Formula, Space group, Case, Theory, Remark, Result
bare amorphous HfO2 substrate, -, "C atom (in C3H9Si; bonded to 3 H and Si; C-Si 1.85 Å; one of 2 alike) of reacted SiMe3Cl (split into C3H9Si (on O) and Cl (on Hf)), adsorbed at an areal density of 0.84/nm²", PBEsol ΔSCF on r²SCAN+rVV10 geometries, "its lab check passed, but had no case like this; one small patch, and a learned potential made the glass; other products may be lower", "core-level C 1s binding energy (from the vacuum level of the adsorbate-free surface, calibrated to one measured line) 289.04 eV"
the 180° domain wall on (11-20) in R3c LiNbO3, -, "the Y wall, at -3% biaxial strain across the polar axis", PBEsol, -, wall width 2ξ of a tanh profile 2.5 Å
amorphous Ga-Zn oxide (Ga:Zn = 2:1), -, "O atom (bonded to 2 Ga and 1 Zn; to 1 Ga and 2 Zn without the defect; 1.83 Å from the defect) at an O vacancy holding one H (charge -1; as H on metal; the missing O was bonded to 2 Ga and 1 Zn; nearest metals Zn at 1.8 Å, Ga at 1.8 Å, Ga at 2.4 Å, Ga at 3.0 Å and Ga at 3.2 Å)", HSE06 on r²SCAN geometries, such values missed their lab check; a learned potential made the glass; it may ionize in a larger cell; metals trap two of the electrons, quadrupole coupling C_Q of ¹⁷O 3.32 MHz
heavily In-doped Si3Ge (P-4m2) with 3.12% substitution on the Ge sublattice (3.8×10²⁰ cm⁻³), -, "periodically doped ordered alloy, neutral impurities, r2SCAN cell parameters from before doping, excluding SOC", r2SCAN, not checked against measurements, "band velocity relative to the undoped band's (corrected for the array's band folding, at the Fermi surface) 0.93; spectral weight kept by the unfolded band (at the Fermi surface) 77 %; share of the band on In (at the Fermi surface) 7.2 %; share of the band on the replaced atom before doping (at the Fermi surface) 1.1 %"
"SiMe3Cl adsorbed on hydroxylated MgO(111), with 13.1 bridging OH per nm²", -, molecularly adsorbed at 1.09 per nm², rev-vdW-DF2//r²SCAN+rVV10, not checked against measurements, adsorption energy (negative if bound) -0.39 eV
bare GaAs (110) substrate, -, "C atom (bonded to H and 2 C, and to Ga of the surface) of intact adsorbed Pt(MeCp)Me3, adsorbed at an areal density of 0.74/nm²", HSE06 ΔSCF on r²SCAN+rVV10 geometries, "its lab check passed, but had no case like this; partly dissociated, with a bond stretched by over 18%", "core-level C 1s binding energy (from the vacuum level of the adsorbate-free surface, calibrated to one measured line) 288.97 eV"
amorphous In-Ga-O with In:Ga = 1:1, -, "O atom (bonded to 1 In and 2 Ga; 1.59 Å from the defect) at interstitial H (charge +1; as a hydroxyl; nearest metals Ga at 2.4 Å, In at 2.6 Å, In at 2.6 Å, In at 2.7 Å and In at 2.9 Å)", r2SCAN, "not checked against measurements; a learned potential made the glass; without the cell's charged background, about 0.2 eV higher per unit of positive charge; with the core hole its sign may differ", initial-state O 1s binding-energy shift (relative to its element's mean in the defect-free film) 0.16 eV; initial-state O 1s binding-energy shift (relative to the same atom without the defect) 0.41 eV
amorphous 2:1:1 indium-gallium-zinc oxide, -, "O atom (bonded to 2 In and 1 Ga; to 3 In and 1 Ga without the defect; 3.12 Å from the defect) at interstitial H (charge -1; as a hydroxyl; nearest metals Ga at 2.2 Å, Zn at 2.3 Å, In at 2.4 Å, In at 3.0 Å and In at 3.0 Å)", HSE06 on r²SCAN geometries, "such values missed their lab check; a learned potential made the glass; it may ionize in a larger cell; metals trap two of the electrons, and in HSE06 such forms are almost never as stable as charge +1; the sign means little, as η is near 1", quadrupole coupling C_Q of ¹⁷O -4.34 MHz
amorphous Ga-Zn-O with Ga:Zn = 1:1, -, "O atom (bonded to 2 Ga and 1 Zn; 2.85 Å from the defect) at interstitial H (charge -1; as H on metal; nearest metals Zn at 1.7 Å, Zn at 1.7 Å, Zn at 3.2 Å, Ga at 3.3 Å and Ga at 3.3 Å)", LAK on r²SCAN geometries, such values missed their lab check; a learned potential made the glass; usually not the lowest form at this charge, quadrupole coupling C_Q of ¹⁷O 5.45 MHz
diamond cubic Si, Fd-3m, "pair made of Te on a lattice site and the O interstitial (Te_Si–O_i), charge +1, spin 1/2, about Cs symmetry, nucleus: Te with 4 Si at 2.58 to 2.68 Å, part of the defect, 2.68 Å from the atom with the most spin", DD-PBE0 on HSE06 geometries, probably depends on the cell's size; the isotropic part lacks core polarization, isotropic ¹²⁵Te hyperfine coupling a -2886 MHz; axial ¹²⁵Te hyperfine coupling b (A∥ = a + 2b) 13.8 MHz
GaSe-supported SnSSe layer (Se-Sn-S bottom to top) in AbbA CaB registry, -, "stacking listed bottom to top, anions in uppercase, layers strained to a common in-plane lattice constant", r²SCAN+rVV10, not checked against measurements, valence band maximum relative to the vacuum above (at 0.21 of the way from Γ to K) -6.279 eV; share of the valence band maximum on layer 1 from the bottom 89 %; share of the valence band maximum on layer 2 from the bottom 11 %; conduction band minimum relative to the vacuum above (at M) -5.422 eV; share of the conduction band minimum on layer 1 from the bottom 1 %; share of the conduction band minimum on layer 2 from the bottom 99 %
amorphous In-Ga-O with In:Ga = 2:1, -, "O atom (bonded to 3 Ga; 2.70 Å from the defect) at an O vacancy holding one H (charge +1; as H on metal; the missing O was bonded to 2 In and 2 Ga; nearest metals Ga at 1.8 Å, Ga at 2.6 Å, In at 2.7 Å, Ga at 3.5 Å and Ga at 3.5 Å)", r2SCAN, such values missed their lab check; a learned potential made the glass; includes a lasting rearrangement of the glass, quadrupole coupling C_Q of ¹⁷O 5.06 MHz; field-gradient asymmetry η 0.47
the reaction Mo(PF3)* → Mo* + PF3* on Mo/N-terminated β-Mo2N(001), -, -, r²SCAN+rVV10//rev-vdW-DF2, this method puts whole depositions too far uphill, reaction energy (each species adsorbed separately) 0.39 eV
chromium-doped wurtzite GaN (25% of cation sites), -, "relaxed lattice parameters and positions (zero stress), one Ga36Cr12N48 SQS, no configurational averaging", r²SCAN+rVV10, an electronic state is unsure, mean Bader charge of Ga 1.66 e; mean Bader charge of Cr 1.56 e; mean Bader charge of N -1.63 e
AlCl adsorbed on Al/Rh-terminated RhAl(110) precovered with 4.9 AlCl per nm², -, lateral cell area: 1.01 nm², rev-vdW-DF2, -, shortest bond from adsorbate Al to surface Rh 2.36 Å; shortest bond from adsorbate Al to surface Al 2.89 Å; Al-Cl bond length within the adsorbate 2.12 Å
AlNi, Pm-3m, "V randomly substituted for Al, orientational average without atomic motion, starting from ferromagnetic order, defects on 24% of aluminum positions or 11.8 out of 100 sites in the crystal", PBEsol + Kubo-Greenwood, -, residual resistivity of one spin channel alone (spin parallel to the starting moments) 260 μΩ cm; residual resistivity of one spin channel alone (spin antiparallel to the starting moments) 220 μΩ cm